When a neutral vacant N site (site 2 of 3) in GaAl$_{2}$N$_{3}$ [#36] (48-atom cell) is calculated with PBEsol, the net spin magnetic moment per cell is 1 μ_B and the highest spin magnetic moment among all atomic sites is 0.061 μ_B.
We ran r2SCAN on Si-site P (site 3 of 8) in Ge$_{3}$Si$_{4}$ [#160] (4.17% P) (remark: doubtful) and found that its net spin magnetic moment per cell is 0.250 μ_B and its highest spin magnetic moment among all atomic sites is 0.018 μ_B.